At the r2SCAN+rVV10 level, AlAgGeO4 in I-4 shows a rigidity modulus of 26 GPa and a Young's modulus of 71 GPa. According to DFT-r2SCAN, ZnGa3SnN5 in P21 has a magnetic moment per atom of 0.00 Bohr magnetons per atom. At the DFT-r2SCAN level, Al14Ga4Zn2MgSc2Li in P4mm shows a ΔHf of -0.17 eV per atom. According to DFT-r2SCAN, AlPSe4 in I-4 has an average volume per atom of 26.8 A^3/atom.